Computed values

According to HSE06@PBE, HfSi2O6 (C2) has a theoretical band gap of 6.74 eV. According to HSE06@PBE, scheelite-type zirconium silicate has a theoretical band gap of 6.29 eV. Measurements on ZrSiO4 (body-centred tetragonal, I41/amd) find a band gap of 6.5 eV (approximate). At the PBEsol level, GaAlSb2 (P-4m2) (at 2 GPa) shows a theoretical band gap of 0.40 eV. At the r2SCAN level, Sc5Al3N8 (R-3m) (-1.5% [1-100] uniaxial strain) shows a theoretical band gap of 0.80 eV. According to PBE, GaAlN2 (P3m1) (-0.75% [11-20] uniaxial strain) has a theoretical band gap of 3.03 eV. At the HSE06@PBE level, germanium tetrabromide (P-43m) (ε_biax = +1.5% in the (001) plane) shows a theoretical band gap of 3.55 eV. At the SCAN level, scheelite-type yttrium chromate(V) (ε_biax = -2% in the (001) plane) shows a theoretical band gap of 0.00 eV. According to HSE06+D3(BJ), Mg2CdHg3O6 (R3) (biaxially strained by +2% in the (0001) plane, cell otherwise fixed) has a theoretical band gap of 0.68 eV.